| Compound | Space group | Functional | G<sub>VRH</sub> [GPa] | Young's modulus E in the Hill approximation [GPa] | c<sub>11</sub> [GPa] | c<sub>12</sub> [GPa] | c<sub>13</sub> [GPa] |
|---|---|---|---|---|---|---|---|
| Al2AsSb | P3m1 | DFT-PBEsol | 31.90 | 81.44 | 107.0 | 41.29 | 31.04 |